Rh4CuZnGa2 in No. 123, P4/mmm-type order, 33% pairs of dissimilar atoms; DFT-r2SCAN; cell volume per atom 13 Å^3/atom
Co3Ag4Cu5 in No. 156; SevenNet-0 (machine-learned potential); single-crystal elastic constant C44 25.35 GPa; Poisson's ratio from the Hill-averaged bulk and shear moduli 0.364; v_L (polycrystal) 4.140 km/s; transverse wave speed c_T in a polycrystalline solid 1.917 km/s; Debye temperature (elastic) 267.3 K
Ir4Co in No. 166; DFT-r2SCAN; a 2.701 Å; lattice constant c 32.62 Å; density ρ 20.02 g/cm^3; average distance from each atom to its closest neighbor 2.635 Å
MgPb3Sn2Se6 in No. 156; DFT-PBEsol; Hill shear modulus 29.73 GPa; E_Hill 75.81 GPa; single-crystal elastic constant C11 91.12 GPa; single-crystal elastic constant C12 33.30 GPa; single-crystal elastic constant C13 43.43 GPa; single-crystal elastic constant C33 83.12 GPa
Sr2Pd3ZnGe4 in No. 115, +1% axial strain along [001] at fixed cross-section; DFT-r2SCAN; average distance from each atom to its closest neighbor 2.715 Å; smallest first-neighbour distance of germanium 2.549 Å; distance from germanium to the furthest atom in its first coordination sphere 2.582 Å
Zr2Nb4FeAs2 in No. 38; DFT-PBEsol; calculated energy band gap 0.0 eV
Cs3TiF6 in I4/mmm; DFT-HSE06; calculated energy band gap 2.9 eV
CsCl-type RhGa; GAM; N(E) within ~0.2 eV of E_F 0.413 states/eV per atom; average electron speed at the Fermi level 4.403 10⁵ m/s